First-principles data

crystal, space group, case, theory, remark, result
Al7BN8, Cm, "substitutional chromium impurity at the boron site, ordered alloy", DD-RSH-CAM, this method missed its lab check on levels, zero-phonon line for hole capture in charge state -1 3.35 eV; E_rel (h⁺ capture at q = -1) 0.98 eV; mean phonon energy of the q → q + 1 hole-capture transition with q = -1 78 meV; lower limit of the Huang-Rhys parameter for hole capture at q = -1 12.7; classical NMP hole-capture barrier (initial charge state -1) 1.42 eV; emission peak energy for radiative hole capture in charge state -1 2.36 eV
rhombohedral barium titanate, R3m, substitutional niobium impurity at the titanium site, r2SCAN with HSE06 band edges + a polaron self-interaction correction, this method missed its lab check on levels, zero-phonon line for hole capture in charge state 0 3.52 eV; E_rel (h⁺ capture at q = 0) 0.49 eV; mean phonon energy of the q → q + 1 hole-capture transition with q = 0 74 meV; lower limit of the Huang-Rhys parameter for hole capture at q = 0 6.6; classical NMP hole-capture barrier (initial charge state 0) 4.71 eV; emission FWHM at 300 K for hole capture in charge state 0 0.47 eV
ferroelectric lithium tantalate, R3c, substitutional iron impurity at the lithium site, r2SCAN with HSE06 band edges, this method missed its lab check on levels, zero-phonon line for hole capture in charge state +1 3.31 eV; E_rel (h⁺ capture at q = +1) 0.94 eV; mean phonon energy of the q → q + 1 hole-capture transition with q = +1 69 meV; lower limit of the Huang-Rhys parameter for hole capture at q = +1 13.6; classical NMP hole-capture barrier (initial charge state +1) 1.50 eV; emission FWHM at 300 K for hole capture in charge state +1 0.64 eV
MgZn7Se8, F-43m, "Si on Se's site, an ordered alloy, on the 16e site with 4 Zn neighbours at a mean 2.47 Å", HSE, -, no-phonon line energy for electron trapping by the defect in charge state 0 1.26 eV; reorganization energy for electron capture by the q = 0 defect 0.45 eV; average phonon energy for electron capture in charge state 0 26 meV; lower limit of the Huang-Rhys parameter for electron capture at q = 0 17.3; classical ΔE_b for nonradiative electron capture at charge 0 0.37 eV; photoluminescence peak energy for radiative recombination of a conduction-band electron with the defect in charge state 0 0.81 eV
α-arsenic telluride, C2/m, "substitutional niobium impurity at the arsenic site, Wyckoff letter i, multiplicity 4, bonded to 6 Te, mean bond length 2.87 Å", HSE, a charge may not be stable; this method missed its lab check on levels, no-phonon line energy for electron trapping by the defect in charge state +2 0.51 eV; reorganization energy for electron capture by the q = +2 defect 0.30 eV; classical ΔE_b for nonradiative electron capture at charge +2 0.03 eV
2H-molybdenum diselenide, -, substitutional potassium impurity at the molybdenum site, HSE, a less sure level, zero-phonon line for hole capture in charge state -2 0.79 eV; E_rel (h⁺ capture at q = -2) 0.04 eV; emission peak energy for radiative hole capture in charge state -2 0.74 eV; emission FWHM at 300 K for hole capture in charge state -2 0.11 eV
ordered GeSe0.25S0.75, P-1, "magnesium in an interstitial position, ordered alloy", r2SCAN+rVV10 with HSE06 band edges, a lower state may be missing, zero-phonon line for hole capture in charge state +1 1.06 eV; E_rel (h⁺ capture at q = +1) 0.66 eV
Zn2SnO4, P4122, interstitial N, DD-RSH-CAM, a lower state may be missing; this method missed its lab check on levels, zero-phonon line for hole capture in charge state +1 2.70 eV; E_rel (h⁺ capture at q = +1) 2.43 eV; mean phonon energy of the q → q + 1 hole-capture transition with q = +1 87 meV; classical NMP hole-capture barrier (initial charge state +1) 0.01 eV